Calculated properties

At the DFT (PBEsol) level, the neutral H interstitial (H_i) in Al2GaIn3N6 (No. 156) (36-atom supercell, referenced to the pure elements) shows a ΔEf of 1.6 eV.
At the DFT (PBEsol) level, a neutral Zn-site vacancy (V_Zn) (site 2 of 2) in ZnCdS2 (No. 156) (32-atom supercell, referenced to the pure elements) shows a ΔEf of 4.0 eV.
According to DFT (PBE), a neutral H interstitial in In2NAs (R3m) (under -2% of biaxial strain in the (0001) plane (on the ordered crystal's own axes), 28-atom cell, from the pure elements) has a ΔEf of -0.1 eV.
At the DFT (PBEsol) level, neutral Sb on the Au site (Sb_Au) in In2AuSb2 (No. 2) (30-atom supercell, referenced to the pure elements) shows a ΔEf of 1.1 eV.
According to DFT-LDA, a neutral Al-site vacancy (V_Al) (site 1 of 3) in Al3InZn2O8 (No. 1) (28-atom supercell, referenced to the pure elements) (remark: doubtful: it includes the strain energy of another functional's geometry) has a ΔEf of 11.9 eV.
According to PBE+D3(BJ), a neutral Ag-site vacancy (V_Ag) (site 2 of 2) in AgLi (No. 156) (Ag-rich case, periodic cell with 36 atoms) (remark: doubtful: it includes the strain energy of another functional's geometry) has a ΔEf of 1.2 eV.
At the WC level, a neutral Zn-site vacancy (V_Zn) in ZnK4P2 (No. 166) (biaxially strained by +1% in the (0001) plane, supercell of 28 atoms, pure-element chemical potentials) (remark: doubtful: it includes the strain energy of another functional's geometry) shows a ΔEf of 1.8 eV.
According to DFT (PBEsol), a neutral Ti-site vacancy (V_Ti) (site 3 of 3) in Ti5HfN6 (No. 10) (24-atom supercell, referenced to the pure elements) has a ΔEf of 3.6 eV.
At the SevenNet-0 (machine-learned potential) level, a neutral Zn-site vacancy (V_Zn) (site 3 of 3) in In2Zn3S6 (No. 156) (33-atom supercell, referenced to the pure elements) (remark: doubtful: it includes the strain energy of another functional's geometry) shows a ΔEf of 1.2 eV.
According to DFT (PBE), the neutral B interstitial (B_i) in rhombohedral Sb (No. 166) (32-atom supercell, referenced to the pure elements) has a ΔEf of 2.7 eV.
According to DFT (PBEsol), a neutral P-site vacancy (V_P) in NbSiP (No. 129) (24-atom supercell, referenced to the pure elements) has a ΔEf of 2.8 eV.
At the DFT (PBE) level, neutral Hf on the Ti site (Hf_Ti) (site 1 of 2) in ZrTi2HfS8 (No. 10) (24-atom supercell, referenced to the pure elements) (remark: doubtful: it includes the strain energy of another functional's geometry) shows a ΔEf of -0.7 eV.